{"compound": "polar orthorhombic (Pca21) HfO2 with La on 6.25% of the cation sites and W on 3.12% of the cation sites", "system": "stress-free, one quasi-random Hf29La2WO64 cell, uniform polarization reversal with oxygen crossing the cation planes, through Pbcm", "method": "r²SCAN+rVV10", "remark": "this method missed its lab check; real films switch at far lower fields", "forward-switching intrinsic Ec, from the steepest gradient of the energy–polarization path [MV/cm]": 17.6, "intrinsic Ec from the steepest slope of the path (backward) [MV/cm]": 17.5}
{"compound": "wurtzite AlN with B on 4.17% of the cation sites", "system": "stress-free, one quasi-random Al46B2N48 cell, uniform polarization reversal through the layered hexagonal structure", "method": "LDA", "remark": "the same calculation in r2SCAN+rVV10 missed its lab check; real films switch at far lower fields", "forward-switching intrinsic Ec, from the steepest gradient of the energy–polarization path [MV/cm]": 30.3, "intrinsic Ec from the steepest slope of the path (backward) [MV/cm]": 30.2}
{"compound": "Y-doped polar orthorhombic HfO2 (Pca2₁) with Y on 6.25% of cation sites, compensating vacancies on 1.56% of O sites, and the dopants filling adjacent cation planes normal to b in turn", "system": "shift-across path via Pbcm (O crosses the cation planes), homogeneous reversal, Hf30Y2O63 cell, zero stress", "method": "LDA", "remark": "the same calculation in r2SCAN+rVV10 missed its lab check; real films switch at far lower fields", "forward-switching intrinsic Ec, from the steepest gradient of the energy–polarization path [MV/cm]": 19.1, "intrinsic Ec from the steepest slope of the path (backward) [MV/cm]": 19.0}
{"compound": "polar orthorhombic (Pca21) Hf0.5Zr0.5O2 with Yb on 6.25% of the cation sites and compensating vacancies on 1.56% of the O sites", "system": "stress-free, one quasi-random Hf15Zr15Yb2O63 cell, uniform polarization reversal with the polar and spacer layers swapping roles", "method": "LDA", "remark": "the same calculation in r2SCAN+rVV10 missed its lab check; real films switch at far lower fields", "forward-switching intrinsic Ec, from the steepest gradient of the energy–polarization path [MV/cm]": 9.5, "intrinsic Ec from the steepest slope of the path (backward) [MV/cm]": 8.9}
{"compound": "polar orthorhombic (Pca21) HfO2 with Ti on 6.25% of the cation sites", "system": "(111) film at -1% biaxial strain, one quasi-random Hf30Ti2O64 cell, uniform polarization reversal with oxygen crossing the cation planes, through Pbcm", "method": "r²SCAN", "remark": "the same calculation in r2SCAN+rVV10 missed its lab check; real films switch at far lower fields", "forward-switching intrinsic Ec, from the steepest gradient of the energy–polarization path [MV/cm]": 17.6, "intrinsic Ec from the steepest slope of the path (backward) [MV/cm]": 17.5}
{"compound": "Ce-doped polar orthorhombic (Pca2_1) HfO2 with Ce on 6.25% of cation sites, the dopants filling adjacent cation planes normal to the polar phase's c axis in turn", "system": "Hf30Ce2O64 cell relaxed to zero stress, spatially uniform P reversal passing through the tetragonal configuration", "method": "LDA", "remark": "the same calculation in r2SCAN+rVV10 missed its lab check; real films switch at far lower fields", "forward-switching intrinsic Ec, from the steepest gradient of the energy–polarization path [MV/cm]": 15.3, "intrinsic Ec from the steepest slope of the path (backward) [MV/cm]": 15.4}
{"compound": "polar orthorhombic Hf0.5Zr0.5O2 with Si substituting for 6.25% of the cations", "system": "zero stress, single Hf15Zr15Si2O64 SQS cell, homogeneous polarization switching with polar and spacer layers interchanged", "method": "GGA-PBEsol", "remark": "the same calculation in r2SCAN+rVV10 missed its lab check; another path to the same state is lower; real films switch at far lower fields", "forward-switching intrinsic Ec, from the steepest gradient of the energy–polarization path [MV/cm]": 8.2, "intrinsic Ec from the steepest slope of the path (backward) [MV/cm]": 8.9}
{"compound": "polar orthorhombic (Pca21) Hf0.5Zr0.5O2", "system": "(111) film at +2% biaxial strain, one quasi-random Hf16Zr16O64 cell, uniform polarization reversal with the polar and spacer layers swapping roles", "method": "r²SCAN", "remark": "the same calculation in r2SCAN+rVV10 missed its lab check; another path to the same state is lower; real films switch at far lower fields", "forward-switching intrinsic Ec, from the steepest gradient of the energy–polarization path [MV/cm]": 11.2, "intrinsic Ec from the steepest slope of the path (backward) [MV/cm]": 11.3}
{"compound": "w-AlN:(Hf,C) with Hf substituting 4.17% of cations and C substituting 4.17% of anions", "system": "0 GPa, one Al46Hf2C2N46 quasirandom supercell, spatially uniform +P to −P switching through P6_3/mmc", "method": "LDA", "remark": "the same calculation in r2SCAN+rVV10 missed its lab check; real films switch at far lower fields", "forward-switching intrinsic Ec, from the steepest gradient of the energy–polarization path [MV/cm]": 24.9, "intrinsic Ec from the steepest slope of the path (backward) [MV/cm]": 23.5}
{"compound": "polar o-phase of Hf0.5Zr0.5O2 (space group Pca2_1) doped with W at 6.25% of cation sites and charge-balanced by vacancies on 3.12% of cation sites", "system": "no applied stress, one quasirandom Zr15Hf14W2O64 supercell, single-domain homogeneous reversal, Pbcm-mediated, O crossing from one side of the cation planes to the other", "method": "r²SCAN", "remark": "the same calculation in r2SCAN+rVV10 missed its lab check; real films switch at far lower fields", "forward-switching intrinsic Ec, from the steepest gradient of the energy–polarization path [MV/cm]": 17.3, "intrinsic Ec from the steepest slope of the path (backward) [MV/cm]": 22.4}
{"compound": "polar orthorhombic (Pca21) Hf0.5Zr0.5O2 with Mg on 3.12% of the cation sites and compensating vacancies on 1.56% of the O sites", "system": "uniform switching through the tetragonal structure, (001) film, ε_biax = -3%, one quasirandom Zr16Hf15MgO63 cell", "method": "LDA", "remark": "the same calculation in r2SCAN+rVV10 missed its lab check; real films switch at far lower fields", "forward-switching intrinsic Ec, from the steepest gradient of the energy–polarization path [MV/cm]": 10.3, "intrinsic Ec from the steepest slope of the path (backward) [MV/cm]": 9.2}
{"compound": "wurtzite Al0.75Sc0.25N alloyed with Y at 8.33% of the cation sites", "system": "(0001)-oriented film at -3% epitaxial strain, biaxial, one Al32Sc12Y4N48 special quasirandom structure, uniform switching through the hexagonal layered (h-BN-type) phase", "method": "r²SCAN+rVV10", "remark": "this method missed its lab check; real films switch at far lower fields", "forward-switching intrinsic Ec, from the steepest gradient of the energy–polarization path [MV/cm]": 39.2, "intrinsic Ec from the steepest slope of the path (backward) [MV/cm]": 38.1}
{"compound": "wurtzite ZnO alloyed with Cd at 50% of the cation sites", "system": "0 GPa, one Zn24Cd24O48 quasirandom supercell, spatially uniform +P to −P switching through P6_3/mmc", "method": "r²SCAN+rVV10", "remark": "this method missed its lab check; real films switch at far lower fields", "forward-switching intrinsic Ec, from the steepest gradient of the energy–polarization path [MV/cm]": 10.0, "intrinsic Ec from the steepest slope of the path (backward) [MV/cm]": 9.8}
{"compound": "Pca2_1 HfO2:(Gd,Ti) with 12.5% Gd and 6.25% Ti on the cation sublattice and 3.12% charge-compensating V_O on the O sublattice", "system": "no applied stress, one quasirandom Hf26Gd4Ti2O62 supercell, single-domain homogeneous reversal, Pbcm-mediated, O crossing from one side of the cation planes to the other", "method": "GGA-PBEsol", "remark": "the same calculation in r2SCAN+rVV10 missed its lab check; the polar phase is strongly distorted; real films switch at far lower fields", "forward-switching intrinsic Ec, from the steepest gradient of the energy–polarization path [MV/cm]": 16.3, "intrinsic Ec from the steepest slope of the path (backward) [MV/cm]": 25.9}
{"compound": "polar Pca2₁ orthorhombic ZrO2", "system": "+2% biaxially strained (111) film, homogeneous polarization reversal by polar/spacer layer interchange", "method": "r²SCAN", "remark": "the same calculation in r2SCAN+rVV10 missed its lab check; another path to the same state is lower; real films switch at far lower fields", "forward-switching intrinsic Ec, from the steepest gradient of the energy–polarization path [MV/cm]": 11.4, "intrinsic Ec from the steepest slope of the path (backward) [MV/cm]": 11.8}
{"compound": "Pca2_1 HfO2:(Gd,Sc) with 6.25% Gd and 6.25% Sc on the cation sublattice and 3.12% charge-compensating V_O on the O sublattice", "system": "no applied stress, one quasirandom Hf28Gd2Sc2O62 supercell, single-domain homogeneous reversal, Pbcm-mediated, O crossing from one side of the cation planes to the other", "method": "r²SCAN+rVV10", "remark": "this method missed its lab check; real films switch at far lower fields", "forward-switching intrinsic Ec, from the steepest gradient of the energy–polarization path [MV/cm]": 20.0, "intrinsic Ec from the steepest slope of the path (backward) [MV/cm]": 21.5}
{"compound": "polar orthorhombic (Pca21) Hf0.5Zr0.5O2 with Lu on 12.5% of the cation sites and compensating vacancies on 3.12% of the O sites", "system": "zero stress, single Hf14Zr14Lu4O62 SQS cell, homogeneous polarization switching with polar and spacer layers interchanged", "method": "GGA-PBEsol", "remark": "the same calculation in r2SCAN+rVV10 missed its lab check; real films switch at far lower fields", "forward-switching intrinsic Ec, from the steepest gradient of the energy–polarization path [MV/cm]": 6.2, "intrinsic Ec from the steepest slope of the path (backward) [MV/cm]": 2.8}
{"compound": "polar orthorhombic (Pca21) ZrO2 with Ge on 6.25% of the cation sites", "system": "(001) film at -1% biaxial strain, one quasi-random Zr30Ge2O64 cell, uniform polarization reversal through the tetragonal structure", "method": "r²SCAN+rVV10", "remark": "this method missed its lab check; real films switch at far lower fields", "forward-switching intrinsic Ec, from the steepest gradient of the energy–polarization path [MV/cm]": 10.2, "intrinsic Ec from the steepest slope of the path (backward) [MV/cm]": 7.8}
{"compound": "wurtzite GaN with In on 8.33% of the cation sites", "system": "stress-free, one quasi-random Ga44In4N48 cell, uniform polarization reversal through the layered hexagonal structure", "method": "GGA-PBEsol", "remark": "the same calculation in r2SCAN+rVV10 missed its lab check; real films switch at far lower fields", "forward-switching intrinsic Ec, from the steepest gradient of the energy–polarization path [MV/cm]": 38.0, "intrinsic Ec from the steepest slope of the path (backward) [MV/cm]": 37.9}
{"compound": "polar orthorhombic (Pca21) ZrO2 with Sc on 6.25% of the cation sites and compensating vacancies on 1.56% of the O sites", "system": "(001) thin film, in-plane biaxial strain +3%, one Zr30Sc2O63 quasirandom supercell, homogeneous ferroelectric switching along the Pbcm path in which O²⁻ penetrates the cation planes", "method": "GGA-PBEsol", "remark": "the same calculation in r2SCAN+rVV10 missed its lab check; real films switch at far lower fields", "forward-switching intrinsic Ec, from the steepest gradient of the energy–polarization path [MV/cm]": 14.5, "intrinsic Ec from the steepest slope of the path (backward) [MV/cm]": 14.3}
{"compound": "polar orthorhombic (Pca21) Hf0.5Zr0.5O2 with Sn on 18.8% of the cation sites", "system": "stress-free, one quasi-random Hf13Zr13Sn6O64 cell, uniform polarization reversal with the polar and spacer layers swapping roles", "method": "r²SCAN+rVV10", "remark": "this method missed its lab check; real films switch at far lower fields", "forward-switching intrinsic Ec, from the steepest gradient of the energy–polarization path [MV/cm]": 6.7, "intrinsic Ec from the steepest slope of the path (backward) [MV/cm]": 7.8}
{"compound": "polar orthorhombic (Pca21) ZrO2 with Y on 6.25% of the cation sites and compensating vacancies on 1.56% of the O sites", "system": "stress-free, one Zr30Y2O63 SQS, homogeneous ferroelectric reversal along the tetragonal-mediated path", "method": "r²SCAN", "remark": "the same calculation in r2SCAN+rVV10 missed its lab check; real films switch at far lower fields", "forward-switching intrinsic Ec, from the steepest gradient of the energy–polarization path [MV/cm]": 7.7, "intrinsic Ec from the steepest slope of the path (backward) [MV/cm]": 5.7}
{"compound": "Pca2_1 ZrO2:(La,Ga) with 3.12% La and 3.12% Ga on the cation sublattice and 1.56% charge-compensating V_O on the O sublattice", "system": "zero stress, single Zr30LaGaO63 SQS cell, homogeneous polarization switching with polar and spacer layers interchanged", "method": "r²SCAN", "remark": "the same calculation in r2SCAN+rVV10 missed its lab check; real films switch at far lower fields", "forward-switching intrinsic Ec, from the steepest gradient of the energy–polarization path [MV/cm]": 8.3, "intrinsic Ec from the steepest slope of the path (backward) [MV/cm]": 6.1}
{"compound": "polar orthorhombic ZrO2 with Ce substituting for 6.25% of the cations", "system": "biaxially strained (0%) (001) film, single Zr30Ce2O64 SQS, coherent polarization reversal by exchange of the polar and nonpolar spacer layers", "method": "GGA-PBEsol", "remark": "the same calculation in r2SCAN+rVV10 missed its lab check; real films switch at far lower fields", "forward-switching intrinsic Ec, from the steepest gradient of the energy–polarization path [MV/cm]": 8.7, "intrinsic Ec from the steepest slope of the path (backward) [MV/cm]": 8.2}
{"compound": "polar orthorhombic (Pca21) ZrO2 with Mg on 9.38% of the cation sites and compensating vacancies on 4.69% of the O sites", "system": "stress-free, one quasi-random Zr29Mg3O61 cell, uniform polarization reversal through the tetragonal structure", "method": "r²SCAN+rVV10", "remark": "this method missed its lab check; a more distorted form of the stress-free polar phase is lower; probably an upper bound; real films switch at far lower fields", "forward-switching intrinsic Ec, from the steepest gradient of the energy–polarization path [MV/cm]": 7.6, "intrinsic Ec from the steepest slope of the path (backward) [MV/cm]": 5.6}
{"compound": "polar orthorhombic (Pca21) Hf0.5Zr0.5O2 with Gd on 6.25% of the cation sites and compensating vacancies on 1.56% of the O sites", "system": "(111) thin film, in-plane biaxial strain -2%, one Hf15Zr15Gd2O63 quasirandom supercell, homogeneous ferroelectric switching along the Pbcm path in which O²⁻ penetrates the cation planes", "method": "r²SCAN", "remark": "the same calculation in r2SCAN+rVV10 missed its lab check; real films switch at far lower fields", "forward-switching intrinsic Ec, from the steepest gradient of the energy–polarization path [MV/cm]": 16.3, "intrinsic Ec from the steepest slope of the path (backward) [MV/cm]": 15.5}
{"compound": "polar orthorhombic HfO2 with Zr substituting for 25% of the cations", "system": "stress-free, one Hf24Zr8O64 SQS, homogeneous ferroelectric reversal along the tetragonal-mediated path", "method": "GGA-PBEsol", "remark": "the same calculation in r2SCAN+rVV10 missed its lab check; real films switch at far lower fields", "forward-switching intrinsic Ec, from the steepest gradient of the energy–polarization path [MV/cm]": 16.4, "intrinsic Ec from the steepest slope of the path (backward) [MV/cm]": 16.2}
{"compound": "polar orthorhombic ZrO2 with Ti substituting for 6.25% of the cations", "system": "(111) thin film, in-plane biaxial strain -3%, one Zr30Ti2O64 quasirandom supercell, homogeneous ferroelectric switching along the Pbcm path in which O²⁻ penetrates the cation planes", "method": "GGA-PBEsol", "remark": "the same calculation in r2SCAN+rVV10 missed its lab check; real films switch at far lower fields", "forward-switching intrinsic Ec, from the steepest gradient of the energy–polarization path [MV/cm]": 12.1, "intrinsic Ec from the steepest slope of the path (backward) [MV/cm]": 11.3}
{"compound": "Pca2_1 HfO2:(Al,Gd) with 3.12% Al and 3.12% Gd on the cation sublattice and 1.56% charge-compensating V_O on the O sublattice", "system": "stress-free, one Hf30AlGdO63 SQS, homogeneous ferroelectric reversal along the tetragonal-mediated path", "method": "GGA-PBEsol", "remark": "the same calculation in r2SCAN+rVV10 missed its lab check; the tetragonal structure is distorted; real films switch at far lower fields", "forward-switching intrinsic Ec, from the steepest gradient of the energy–polarization path [MV/cm]": 17.9, "intrinsic Ec from the steepest slope of the path (backward) [MV/cm]": 14.1}
{"compound": "wurtzite AlN alloyed with B at 8.33% of the cation sites", "system": "(0001)-oriented film at +3% epitaxial strain, biaxial, one Al44B4N48 special quasirandom structure, uniform switching through the hexagonal layered (h-BN-type) phase", "method": "LDA", "remark": "the same calculation in r2SCAN+rVV10 missed its lab check; real films switch at far lower fields", "forward-switching intrinsic Ec, from the steepest gradient of the energy–polarization path [MV/cm]": 23.4, "intrinsic Ec from the steepest slope of the path (backward) [MV/cm]": 23.4}
{"compound": "polar orthorhombic Hf0.5Zr0.5O2 with Sn substituting for 12.5% of the cations", "system": "no applied stress, one quasirandom Hf14Zr14Sn4O64 supercell, single-domain homogeneous reversal, Pbcm-mediated, O crossing from one side of the cation planes to the other", "method": "r²SCAN", "remark": "the same calculation in r2SCAN+rVV10 missed its lab check; real films switch at far lower fields", "forward-switching intrinsic Ec, from the steepest gradient of the energy–polarization path [MV/cm]": 15.4, "intrinsic Ec from the steepest slope of the path (backward) [MV/cm]": 15.5}
{"compound": "polar orthorhombic (Pca21) HfO2 with Cd on 3.12% of the cation sites and compensating vacancies on 1.56% of the O sites", "system": "zero stress, single Hf31CdO63 SQS cell, homogeneous polarization switching with polar and spacer layers interchanged", "method": "r²SCAN+rVV10", "remark": "this method missed its lab check; another path to the same state is lower; real films switch at far lower fields", "forward-switching intrinsic Ec, from the steepest gradient of the energy–polarization path [MV/cm]": 18.2, "intrinsic Ec from the steepest slope of the path (backward) [MV/cm]": 16.6}